Calculated properties

## ordered NbW0.5Mo1.5 (Cmm2, no. 35), (010) slab, 4.5 Å thick film
PBEsol results
average nearest-neighbor distance: 2.565 Å
distance between the top and bottom atomic planes of the slab: 2.363 Å
smallest interatomic separation: 2.451 Å

## MnPtTe2 (P-3m1), (10-10) surface, 11.1 Å film
PBE results
average nearest-neighbor distance: 2.729 Å
distance between the top and bottom atomic planes of the slab: 10.86 Å
smallest interatomic separation: 2.704 Å

## ordered PdSi0.5Ge0.5 (P21, no. 4), (001) slab, 10.7 Å thick film
PBE results
average nearest-neighbor distance: 2.453 Å
distance between the top and bottom atomic planes of the slab: 9.360 Å
smallest interatomic separation: 2.365 Å

## D022 VPd3 (I4/mmm), (100) surface, 5.7 Å film
PBEsol results
average nearest-neighbor distance: 2.640 Å
distance between the top and bottom atomic planes of the slab: 3.874 Å
smallest interatomic separation: 2.605 Å